First-principles data

crystal & space group & theory & remark & formation energy [eV/atom] \\
\hline
Sc-Rh-In compound Sc$_3$Rh$_2$In$_3$ & P$\bar{6}$2m & r2SCAN+SOC & - & -0.8 \\
lanthanum palladium arsenide (La$_2$PdAs) & Cmcm & rMS-RPBEl & doubtful: it includes the strain energy of another functional's geometry & -1.2 \\
Ni-Cu-Al-In compound Ni$_2$Cu$_3$Al$_2$In$_3$ & Cm & mBEEF & doubtful: it includes the strain energy of another functional's geometry & -0.2 \\
SrAg2Te2 & P-3m1 & vdW-DF-C09 & doubtful: it includes the strain energy of another functional's geometry & -0.7 \\
V3GaO8 & Cm & r2SCAN & - & -2.5 \\
silver titanium hafnium sulfide (Ag$_2$Ti$_2$HfS$_6$) & P$\bar{3}$1m & SCAN & doubtful: it includes the strain energy of another functional's geometry & -1.2 \\
hafnium titanium niobium nitride (HfTiNbN$_3$) & P3m1 & r2SCAN & - & -1.6 \\
zirconium iron silicide (Zr$_2$FeSi$_2$) & C2/m & PBEsol & - & -0.9 \\